DFT results

Crystal	Symmetry	Theory	Remark	A$_{FS}$ (sum of spin-up and spin-down) [Å⁻²]	⟨v$_{F}$⟩ [×10⁵ m/s]	Density of states at the Fermi level [states/(eV atom)]
Mg$_{2}$Ni$_{3}$P	R$\bar{3}$m	LAK	not checked against measurements	28.5	5.30	0.517